Calculated properties

| Compound | Space group | System | Functional | Remark | Result |
|---|---|---|---|---|---|
| amorphous-phase Si2N2O | - | reaction Si-O + H2 → Si-H + H-O of one molecule with one Si-O bond, at one 1.63 Å bond picked for a low transition state, with the attacked Si bonded to 3 O and 1 N, and the leaving O to 2 Si at an angle of 120° to the bond | PBE0-D3(BJ) on r2SCAN+rVV10 geometries | the same calculation in r2SCAN+rVV10 missed its lab check on reaction energies; a learned potential made the glass; the attacked bond doesn't fully break | energy of reaction from the separated gas molecule and glass, negative when energetically favored 0.24 eV |
| formation of cyclo[CCHCHCHCHCH]* and H* from C6H6* on the (111) surface of Ni | - | - | harmonic transition-state theory on optB88-vdW//rev-vdW-DF2 | the same calculation in rev-vdW-DF2 missed its lab check on barriers | lg(k_fwd/s⁻¹) at 200 °C 1.1; lg(k_fwd/s⁻¹) at 300 °C 3.4; lg(k_fwd/s⁻¹) at 400 °C 5.0; log10 of the reverse rate coefficient in s⁻¹ per surface site at 300 °C, for unit coverages of the reacting species 9.2; log10 of the reaction probability per gas-surface collision at 300 °C -0.1 |
| gas-phase dissociative ionization e⁻ + BF3(SMe2) → BF3⁺ + Me2S + 2 e⁻ | - | - | CCSD(T)//ωB97X-D3(BJ) | not checked against measurements | reaction threshold energy from thermochemistry at 0 K 16.00 eV |
| monoclinic HfO2 | P21/c | Te_O center, on the O site with 3 Hf neighbours at a mean 2.08 Å, net spin 1 μB at charge +3 and 0 μB at charge +2, in a metastable form at charge +3 | HSE | it has rearranged away from the named sites; one charge is never the lowest (negative U); the host also self-traps holes; such barriers missed their lab check, and real ones can be far lower | ΔEb for hole capture, q = +2 (classical, from potential energy curves along the configuration coordinate) 0.25 eV; non-radiative hole-capture barrier by Marcus theory, starting from charge state +2 0.19 eV |
| amorphous InGaZnO4 (cooled at 270 K/ps) | - | O atom (bonded to 1 Ga and 2 Zn; 3.53 Å from the defect) at an O vacancy holding one H (charge -1; as H on metal; the missing O was bonded to 1 In, 1 Ga and 2 Zn; nearest metals Ga at 1.9 Å, In at 2.2 Å, Zn at 2.2 Å, Zn at 2.7 Å and Zn at 3.6 Å) | HSE06 on r2SCAN geometries | such values missed their lab check; a learned potential made the glass; it may ionize in a larger cell; metals trap two of the electrons, and in HSE06 such forms are almost never as stable as charge +1 | ¹⁷O NMR quadrupolar coupling parameter C_Q 5.16 MHz |
| gas-phase reaction Y(acnac)3 → Y(acnac)2 + acnac | - | acnac: 4-methylamino-3-penten-2-onato | PBE0-D3(BJ) | - | Y-N bond length to the leaving ligand in the reactant 2.410 angstrom; Y-O bond length to the leaving ligand in the reactant 2.220 angstrom; total Wiberg-Mayer bond order to the leaving ligand 0.84; Bader charge of the leaving ligand in the reactant -0.77 e; electronic bond dissociation energy without fragment relaxation 577 kJ/mol |
| zinc blende GaP | - | Ti_Ga center | HSE | this method missed its lab check | most positive thermodynamically stable charge state 1 e; lowest charge state that is stable -1 e |
| Co(0001): SiHOC(CH3)(CHC(CH3)(O))* -> SiOC(CH3)(CHC(CH3)(O))* + H* | - | - | optB88-vdW//rev-vdW-DF2 | not checked against measurements | surface reaction energy ΔE, each adsorbate in its own cell -0.03 eV |
| pyridine adsorbed on Si(111), with one Cl on each top Si atom | - | coverage 0.87 per nm², intact | r2SCAN+rVV10 | - | shortest nonbonded C···Cl distance between adsorbate C and surface Cl 3.36 angstrom |
| MnP-type NiSi | Pnma | diffusion of interstitial H, path: the lowest for long-range travel along one line | GGA-PBEsol | not checked against measurements | lowest eigenvalue of the saddle-point elastic dipole tensor relative to the orientation-averaged ground state (positive for lattice expansion) -1.1 eV; second-largest eigenvalue of the migration dipole tensor P_sad − ⟨Pgs⟩, ground state averaged over its orientations, positive sign for dilation 1.1 eV; max. principal value of the migration dipole tensor, transition state minus orientational average of the ground state (> 0 for expansion) 5.4 eV |
| CsCl-type CaHg | Pm-3m | r2SCAN structure | PBEsol + Boltzmann transport with a constant mean free path | the same calculation in r2SCAN missed its lab check; the mean Hall coefficient's sign depends on the scattering that is assumed | weak-field ordinary Hall coefficient at 295 K 0.446 ×10⁻¹⁰ m³/C |
| SrHfO3 (perovskite, 8 f.u. cell, 1 Mg in place of Hf, 2 La in place of Sr) | - | lowest arrangement found, stress-free, space group P1, pseudocubic axes a ≤ b ≤ c | GGA-PBEsol | not checked against measurements; includes local shifts around the defects | average Hf polar off-centering along a 0.002 angstrom; average polar displacement of Hf along b 0.009 angstrom; average polar displacement of Hf along c 0.010 angstrom; ionic polarization calculated from formal charges 4.3 μC/cm² |
| aqueous cleavage of the In-O bond of In(OH)2(H2O)-OGa(OH)2(H2O) (a cluster model of an oxide of In, Ga, Zn or Sn, such as IGZO or ITO) by H3PO4 | - | 3 further explicit waters, etchant at 1 mol/L, a path on which the metal first binds the new group | ωB97M-V/SMD//B3LYP-D4 | this method missed its lab check; the metal has fewer neighbors than in many solids, so may react far more easily than its film; the metal may hold too few waters; ωB97M-V's barriers on metals are below measured ones; forms with a further bridge, which can be much lower, were left out | ΔG‡ at 25 °C (maximum rise in G from the reactants or any prior minimum) 48.7 kJ/mol; per-bond log10 TST rate (rate in s⁻¹) for 1 M etchant at T = 25 °C 4.3 |
| two-atom system of uncharged V and Os in free space | - | lowest electronic state found, the interaction energy over the bare nuclei's repulsion | scalar-relativistic r2SCAN | not checked against measurements | screening function at an interatomic distance of 0.3 Å 0.116; screening function at an interatomic distance of 0.35 Å 0.0902; screening function at an interatomic distance of 0.4 Å 0.0703; screening function at an interatomic distance of 0.45 Å 0.0552; screening function at an interatomic distance of 0.5 Å 0.0440; screening function at an interatomic distance of 0.6 Å 0.0289 |
| SiH2Cl2 on the bare (10-10) surface of wurtzite ZnO | - | coverage 0.75 per nm², intact | r2SCAN+rVV10 | partly dissociated, with a bond stretched by over 18%; a bond of the surface opens | net Bader charge of the adsorbate 0.22 e; change in vacuum level on adsorption 0.30 eV |
| shorted thin-film capacitor of wurtzite-structured AlN(0001) with O-terminated RuO2(101) as top and bottom electrodes | - | 8 cation planes thick, rutile RuO2 strained to fit the film, single domain | LDA on r2SCAN+rVV10 geometries | the same calculation in HSE06 missed its lab check; an electrode reconstructed; an interface reacted | Schottky barrier for electrons ΦBn (P away from the contact) 3.62 eV; electron barrier height for polarization directed toward the interface 2.39 eV; φBp at the interface where P points from the electrode into the film 0.67 eV; p-type Schottky barrier with polarisation pointing towards the interface 1.89 eV |
| Mo(110) with adsorbed BCl3 | - | - | detailed balance with unit sticking on RPBE//rev-vdW-DF2 | the same calculation in rev-vdW-DF2 missed its lab check on binding energies | log₁₀ of the desorption rate coefficient in s⁻¹ at 200 °C 6.9; log₁₀ of the desorption rate coefficient in s⁻¹ at 300 °C 8.5; log₁₀ of the desorption rate coefficient in s⁻¹ at 400 °C 9.6 |
| asymmetric 50.1° grain boundary (2 -3 0)/(-2 8 -7) (Σ39) in CsCl-type RuAl | - | - | GGA-PBEsol | not checked against measurements | grain-boundary energy γGB 1.75 J/m² |
| reaction Ru(Me-amd)2* + H* → Ru(Me-amd)* + HMe-amd* on Ru(10-15) | - | HMe-amd: N,N'-dimethylacetamidine, Me-amd: N,N'-dimethylacetamidinate | optB88-vdW//rev-vdW-DF2 | the same calculation in rev-vdW-DF2 missed its lab check; the barrier may be far too high, as the path may not begin at the reactant's lowest pose | transition-state energy relative to the separately adsorbed reactants 1.43 eV |
| W | Im-3m | Si migration by the vacancy mechanism, path: the lowest for long-range travel, on W's site, paired with a vacancy of W | r²SCAN | - | Em 2.04 eV |
| CCl4/α-cristobalite SiO2(101), single-silanol density 4.9 nm⁻² | - | coverage 0.61 per nm², intact | r2SCAN+rVV10 | this method missed its lab check | ΔE_ads (negative means binding) -0.42 eV |
| the gas-phase dissociative electron attachment e⁻ + SiHCl3 → SiCl3 + H⁻ | - | - | PBE0-D3(BJ)//ωB97X-D3(BJ) | not checked against measurements | reaction threshold energy from thermochemistry at 0 K 3.10 eV |
| two-atom system of uncharged H and As in free space | - | lowest electronic state found, positive if the As end is positive | scalar-relativistic r2SCAN | - | electric dipole moment at an internuclear distance of 0.05 Å -0.35 D; electric dipole moment at an internuclear distance of 0.07 Å -0.38 D; electric dipole moment at an internuclear distance of 0.1 Å -0.32 D; electric dipole moment at an internuclear distance of 0.125 Å -0.29 D; electric dipole moment at an internuclear distance of 0.15 Å -0.30 D; electric dipole moment at an internuclear distance of 0.2 Å -0.37 D |
| YSi | Cmcm | vacancy-mediated Si self-diffusion jump, 3.84 Å jump with fractional vector 0, 0, -1 | r2SCAN + a wind-force scattering model | this method missed its lab check; not relaxed in its magnetic state; its sign is often wrong in transition metals | wind effective valence times resistivity, K, with the current parallel to the atomic jump (negative sign for a wind force along the electron flow) -170 micro-ohm cm |
| CuBe | Pm-3m | antiphase boundary with (110) as its boundary plane, with a shift of 1/2[1-11] | PBEsol on r2SCAN geometries | the same calculation in r2SCAN missed its lab check | fault energy per unit area 321 mJ/m² |
| SiGe (F-43m) with Sb replacing 3.7% of the Si atoms (8.7×10²⁰ cm⁻³) | - | ordered alloy, periodic array of neutral dopants, at the undoped r2SCAN lattice, no spin-orbit coupling | LAK on r2SCAN geometries | the same calculation in HSE06 missed its lab check | calculated Δ(EC − EV) of the pristine host with the same density n of jellium-compensated electrons -0.004 eV; optical mass m_opt with the donors replaced by host atoms and jellium at the same free-electron count 0.385 mₑ; bare free-carrier plasmon energy of the impurity-free host with the same number of added electrons in jellium 1.76 eV |
| substitutional C on the S site in a freestanding pentagonal PdS2 monolayer | - | - | rev-vdW-DF2 | - | q at EF = E_VBM + Eg/2 0.00 e |
| one In atom on free-standing single-layer 1H-MoS2 with a lone substitutional Nb on one Mo position | - | where it lands, in a periodic sheet of 81 atoms | HSE06+rVV10 on r2SCAN+rVV10 geometries | - | HOMO energy relative to the vacuum level on the atom's side -5.96 eV; bottom empty electronic level, measured from the vacuum level on the side where the atom sits -3.81 eV |
| CH3NH* → CH3* + NH* on Si-terminated NbSi2(10-12) | - | - | harmonic transition-state theory on RPBE//rev-vdW-DF2 | the surface itself rearranges | lg(k_fwd/s⁻¹) at 200 °C -9.4; lg(k_fwd/s⁻¹) at 300 °C -5.3; lg(k_fwd/s⁻¹) at 400 °C -2.4; log10 of the reverse rate coefficient in s⁻¹ per surface site at 300 °C, for unit coverages of the reacting species -10.9 |
| InN | P63mc | I2 stacking fault on (0001), under 2% compressive biaxial strain in the plane | PBEsol on r2SCAN geometries | - | potential energy offset for electrons across the fault, cation-face side minus anion-face side -0.114 eV |
| CH2CCHCH(a) → CHCHCCH(a) + H(a) on the Rh(111) facet | - | - | harmonic transition-state theory on optB88-vdW//rev-vdW-DF2 | the same calculation in rev-vdW-DF2 missed its lab check on barriers | lg(k_fwd/s⁻¹) at 200 °C 7.6; lg(k_fwd/s⁻¹) at 300 °C 8.5; lg(k_fwd/s⁻¹) at 400 °C 9.2; log10 of the reverse rate coefficient in s⁻¹ per surface site at 300 °C, for unit coverages of the reacting species 7.7 |
| a-InGaZnO (In:Ga:Zn = 1:2:1) with one O atom replaced by N | - | at an O site originally bonded to Ga at 1.82 Å, Ga at 1.87 Å, In at 2.08 Å, Fermi level at the conduction band minimum, against ½N2 and ½O2 | HSE | a learned potential made the glass; not checked against measurements, and a related check on crystals missed; one site in one model | defect formation energy E^f[X^q] for q = +1 6.22 eV; defect formation energy E^f[X^q] for q = -1 3.96 eV |